1. *BH3 → *BH2 + *H on Mo(321) predosed with bromine to 7.2 atoms nm⁻², 1.11 nm² surface supercell: r²SCAN+rVV10//rev-vdW-DF2 (remark: the same calculation in rev-vdW-DF2 missed its lab check on clean surfaces' barriers; any barrier to entering the layer is left out) saddle-point energy with respect to the gaseous reactant -2.60 eV
2. N2H4* → 2 NH2* on C2H5-precovered Ru(10-15) (5.9 C2H5/nm²), 1.35 nm² surface supercell: r²SCAN+rVV10//rev-vdW-DF2 (remark: the same calculation in rev-vdW-DF2 missed its lab check on clean surfaces' barriers; the layer has a lower arrangement that the search missed; the layer rearranges into a higher form than its reference, and a lower one may exist; the search may have missed a lower arrangement of the layer; any barrier to entering the layer is left out) saddle-point energy with respect to the gaseous reactant -0.32 eV
3. reaction Ir(hfac)(CO)2* → Ir(hfac)(CO)* + CO* on Ir(211) precovered with 7.7 CO per nm², 1.82 nm² cell, hfac: hexafluoroacetylacetonate: r²SCAN+rVV10//rev-vdW-DF2 (remark: the same calculation in rev-vdW-DF2 missed its lab check on clean surfaces' barriers) saddle-point energy with respect to the gaseous reactant -2.05 eV, difference in gas-referenced transition-state energy between the covered and clean surfaces (covered − clean) 2.95 eV
4. *Rh(CH2CHCH2)(CO)2 → *Rh(CH2CHCH)(CO)2 + *H on Rh(111) predosed with oxygen to 7.9 atoms nm⁻², 1.01 nm² surface supercell: r²SCAN+rVV10//rev-vdW-DF2 (remark: the same calculation in rev-vdW-DF2 missed its lab check on clean surfaces' barriers; the barrier may be too high, as the path starts above the reactants' lowest state; the layer rearranges into a higher form than its reference, and a lower one may exist; the search may have missed a lower arrangement of the layer; the slab's lower magnetic state isn't used) saddle-point energy with respect to the gaseous reactant -0.99 eV, difference in gas-referenced transition-state energy between the covered and clean surfaces (covered − clean) 2.22 eV